Computed values

bare In0.5Ga0.5As(110), surface Ga atom (bonded to 3 As, and to Cl of the adsorbate; 0.6 Å below the adsorbate-free surface's top heavy atom) beside intact adsorbed HfCl4, coverage 0.69 per nm² by r²SCAN ΔSCF on r²SCAN+rVV10 geometries (remark: its lab check passed, but had no case like this; the alloy is an ordered stand-in) -> ΔBE(Ga 2p3/2) vs. the substrate peak 0.05 eV, Ga 2p3/2 CLS in the initial-state approximation, relative to the substrate peak -0.17 eV, Ga 2p3/2 final-state shift vs. the substrate line 0.22 eV
clean β-Ga₂O₃(010) slab, surface Ga atom (bonded to H and 3 O; 0.2 Å above the adsorbate-free surface's top heavy atom) beside reacted SiH3(NiPr2) (split into C6H16NSi (on Ga and O) and H (on Ga)), θ = 0.73 nm⁻² by PBEsol ΔSCF on r²SCAN+rVV10 geometries (remark: its lab check passed, but had no case like this; the surface is metastable, as it has a lower form; other products may be lower) -> ΔBE(Ga 2p3/2) vs. the substrate peak -0.15 eV
clean GaN(101̄0) surface, surface Ga atom (bonded to H and 3 N; 0.1 Å above the adsorbate-free surface's top heavy atom) beside reacted SiH3(NiPr2) (split into C6H16NSi (on Ga and N) and H (on Ga)), θ = 1.01 nm⁻² by r²SCAN ΔSCF on r²SCAN+rVV10 geometries (remark: its lab check passed, but had no case like this; other products may be lower) -> ΔBE(Ga 2p3/2) vs. the substrate peak 0.48 eV, Ga 2p3/2 CLS in the initial-state approximation, relative to the substrate peak 0.36 eV, Ga 2p3/2 final-state shift vs. the substrate line 0.12 eV
clean GaAs(110) surface, surface Ga atom (bonded to 3 As, and to Cl of the adsorbate; 0.4 Å below the adsorbate-free surface's top heavy atom; one of 2 alike) beside intact adsorbed TiCl4, θ = 0.74 nm⁻² by r²SCAN ΔSCF on r²SCAN+rVV10 geometries (remark: its lab check passed, but had no case like this) -> ΔBE(Ga 2p3/2) vs. the substrate peak 0.34 eV, Ga 2p3/2 CLS in the initial-state approximation, relative to the substrate peak 0.07 eV, Ga 2p3/2 final-state shift vs. the substrate line 0.27 eV